Simulation summary

A Zn atom (neighbours O at 1.93, 1.95, 1.98 and 2.16 Å; nearest metal Ga at 2.76 Å; 4.8 Å from the defect) at an O vacancy (charge +1; the missing O was bonded to 2 Ga and 2 Zn; nearest metals Ga at 1.8 Å, Zn at 2.2 Å, Zn at 2.4 Å, Ga at 3.0 Å and Zn at 3.1 Å) in amorphous 1:3:6 indium-gallium-zinc oxide was studied in LAK on r2SCAN geometries (remark: not checked against measurements; a learned potential made the glass; it may ionize in a larger cell; the isotropic part lacks core polarization; this form is never the stable one in HSE06), where its isotropic ⁶⁷Zn hyperfine coupling equals 31.8 MHz, its principal ⁶⁷Zn hyperfine value (smallest in size) equals 30.1 MHz, its principal ⁶⁷Zn hyperfine value (middle in size) equals 31.4 MHz and its principal ⁶⁷Zn hyperfine value (largest in size) equals 34.0 MHz. A Zn atom (neighbours O at 1.94, 2.04 and 2.06 Å; nearest metal Ga at 2.76 Å; 1.94 Å from the defect) at an O vacancy (charge +1; the missing O was bonded to 1 Ga and 2 Zn; nearest metals Ga at 1.6 Å, Zn at 1.9 Å, Ga at 3.0 Å, Zn at 3.2 Å and Ga at 3.7 Å) in low-density a-InGaZnO4 (ρ = 5.53 g/cm³) was studied in HSE06 on r2SCAN geometries (remark: not checked against measurements; a learned potential made the glass; the isotropic part lacks core polarization; this form is never the stable one in HSE06), where its isotropic ⁶⁷Zn hyperfine coupling equals 329 MHz, its principal ⁶⁷Zn hyperfine value (smallest in size) equals 318 MHz, its principal ⁶⁷Zn hyperfine value (middle in size) equals 320 MHz and its principal ⁶⁷Zn hyperfine value (largest in size) equals 350 MHz. A Zn atom (neighbours O at 1.96, 1.98, 1.99 and 2.20 Å; nearest metal Zn at 2.87 Å; 1.9 Å from the defect) at an O vacancy (charge +1; the missing O was bonded to 1 Ga and 2 Zn; nearest metals Ga at 1.7 Å, Zn at 1.9 Å, Zn at 2.3 Å, Ga at 3.0 Å and Ga at 3.5 Å) in amorphous Ga-Zn oxide (Ga:Zn = 1:2) was studied in LAK on r2SCAN geometries (remark: not checked against measurements; a learned potential made the glass; the isotropic part lacks core polarization; this form is never the stable one in HSE06), where its isotropic ⁶⁷Zn hyperfine coupling equals 82.0 MHz, its principal ⁶⁷Zn hyperfine value (smallest in size) equals 74.0 MHz, its principal ⁶⁷Zn hyperfine value (middle in size) equals 78.0 MHz and its principal ⁶⁷Zn hyperfine value (largest in size) equals 95.0 MHz. A Zn atom (neighbours O at 1.90, 1.93 and 2.00 Å; nearest metal Zn at 2.62 Å; 1.88 Å from the defect) at an O vacancy holding one H (charge 0; as H on metal; the missing O was bonded to 4 Zn; nearest metals Zn at 1.9 Å, Zn at 1.9 Å, Zn at 1.9 Å, Zn at 2.7 Å and Zn at 2.9 Å) in amorphous ternary oxide containing gallium and zinc in a mole ratio of 1 to 5 was studied in DFT-r2SCAN (remark: not checked against measurements; a learned potential made the glass; it may ionize in a larger cell; the isotropic part lacks core polarization; this form is never the stable one in HSE06), where its isotropic ⁶⁷Zn hyperfine coupling equals 222 MHz, its principal ⁶⁷Zn hyperfine value (smallest in size) equals 210 MHz, its principal ⁶⁷Zn hyperfine value (middle in size) equals 214 MHz and its principal ⁶⁷Zn hyperfine value (largest in size) equals 242 MHz. Within LAK on r2SCAN geometries, a Zn atom (neighbours O at 1.92, 1.98, 1.99 and 2.05 Å; H at 1.79 Å; nearest metal Ga at 2.96 Å; 1.79 Å from the defect) at interstitial H (charge 0; as H on metal; nearest metals Zn at 1.8 Å, Zn at 1.9 Å, Zn at 2.2 Å, Zn at 2.6 Å and Zn at 2.8 Å) in amorphous Ga-Zn oxide (Ga:Zn = 1:1) (remark: a learned potential made the glass; the structure isn't a minimum in HSE06; the isotropic part lacks core polarization; this form is never the stable one in HSE06) is found to have an isotropic ⁶⁷Zn hyperfine coupling of -41.9 MHz, a principal ⁶⁷Zn hyperfine value (smallest in size) of -23.5 MHz, a principal ⁶⁷Zn hyperfine value (middle in size) of -42.1 MHz and a principal ⁶⁷Zn hyperfine value (largest in size) of -60.0 MHz. A Zn atom (neighbours O at 1.93, 1.97 and 2.03 Å; nearest metal Zn at 2.89 Å; 1.68 Å from the defect) with the most spin in its sphere at an O vacancy (charge +1; the missing O was bonded to 1 In and 3 Zn; nearest metals Zn at 1.7 Å, Zn at 1.9 Å, In at 2.1 Å, Zn at 2.5 Å and Ga at 3.6 Å) in amorphous 1:1:4 indium-gallium-zinc oxide was studied in HSE06 on r2SCAN geometries (remark: not checked against measurements; a learned potential made the glass; it may ionize in a larger cell; the isotropic part lacks core polarization; this form is never the stable one in HSE06), where its isotropic ⁶⁷Zn hyperfine coupling equals 246 MHz, its principal ⁶⁷Zn hyperfine value (smallest in size) equals 236 MHz, its principal ⁶⁷Zn hyperfine value (middle in size) equals 240 MHz and its principal ⁶⁷Zn hyperfine value (largest in size) equals 262 MHz.